{"compound": "one Co atom on free-standing pristine monolayer 1H-WS2", "system": "where it lands, in a periodic sheet of 81 atoms", "method": "HSE06+rVV10 on r²SCAN+rVV10 geometries", "highest occupied level relative to vacuum on the atom side [eV]": -4.96, "LUMO level, with the atom-side vacuum level as zero [eV]": -3.65}
{"compound": "one Ti atom on free-standing monolayer 1H-MoSe2 with one Se vacancy in the upper face", "system": "where it lands from above, in a periodic sheet of 80 atoms", "method": "HSE06+rVV10 on r²SCAN+rVV10 geometries", "highest occupied level relative to vacuum on the atom side [eV]": -5.52, "LUMO level, with the atom-side vacuum level as zero [eV]": -3.70}
{"compound": "one K atom on a free-standing h-BN monolayer with a four-atom vacancy (one N atom plus its three nearest neighbors removed)", "system": "adsorption site, 68-atom periodic sheet", "method": "HSE06+rVV10 on r²SCAN+rVV10 geometries", "highest occupied level relative to vacuum on the atom side [eV]": -5.97, "LUMO level, with the atom-side vacuum level as zero [eV]": -4.38}
{"compound": "Zn adatom on free-standing 1H-MoS2 monolayer with a MoS_6 vacancy, one Mo removed with all six nearest S", "system": "adsorption site, 74-atom periodic sheet", "method": "HSE06+rVV10 on r²SCAN+rVV10 geometries", "highest occupied level relative to vacuum on the atom side [eV]": -6.16, "LUMO level, with the atom-side vacuum level as zero [eV]": -5.48}
{"compound": "one Au atom on a free-standing pristine HfSe2 monolayer with the octahedral 1T structure", "system": "adsorption site, 48-atom periodic sheet", "method": "HSE06+rVV10 on r²SCAN+rVV10 geometries", "remark": "the spin state depends on the k-mesh", "highest occupied level relative to vacuum on the atom side [eV]": -5.05, "LUMO level, with the atom-side vacuum level as zero [eV]": -4.73}
{"compound": "In adatom on free-standing single-layer 1H-MoS2 containing three empty S columns about one ring", "system": "adsorption site, 75-atom periodic sheet", "method": "r²SCAN+rVV10", "highest occupied level relative to vacuum on the atom side [eV]": -5.59, "LUMO level, with the atom-side vacuum level as zero [eV]": -5.23}
{"compound": "Fe adatom on free-standing 1H-MoS2 monolayer with a MoS_6 vacancy, one Mo removed with all six nearest S", "system": "adsorption site, 74-atom periodic sheet", "method": "r²SCAN+rVV10", "highest occupied level relative to vacuum on the atom side [eV]": -5.84, "LUMO level, with the atom-side vacuum level as zero [eV]": -5.68}
{"compound": "one Rh adatom on freestanding monolayer h-BN with a single V_B, in-plane lattice expanded by 6% biaxially", "system": "adsorption site, 71-atom periodic sheet", "method": "HSE06+rVV10 on r²SCAN+rVV10 geometries", "highest occupied level relative to vacuum on the atom side [eV]": -6.25, "LUMO level, with the atom-side vacuum level as zero [eV]": -3.06}